Q: What does DFT-HSE06 give for a vacancy of Ge next to interstitial F in diamond-cubic Ge (Fd-3m) (at the measured lattice, charge -1, spin 1, about Cs symmetry, nucleus: Ge with 4 Ge at 2.45 to 2.48 Å, 6.68 Å from the atom with the most spin, mean of 2 alike) (remark: the ground state is unsure; probably depends on the cell's size; the isotropic part lacks core polarization)?
A: The isotropic ⁷³Ge hyperfine coupling a is -7.82 MHz and the axial ⁷³Ge hyperfine coupling b (A∥ = a + 2b) is -0.55 MHz.

Task: estimate the PBEsol on HSE06 geometries result for Mg replacing Ge (Mg_Ge) in alpha-quartz GeO2 (P3_121) (charge +2, spin 2, about C1 symmetry, nucleus: Ge with 4 O at 1.72 to 1.82 Å, 3.42 Å from the atom with the most spin) (remark: a lower, rearranged state exists; the ground state is unsure; another electronic state than HSE06's; the isotropic part lacks core polarization).
Answer: isotropic ⁷³Ge hyperfine coupling a 4.46 MHz and axial ⁷³Ge hyperfine coupling b (A∥ = a + 2b) 0.06 MHz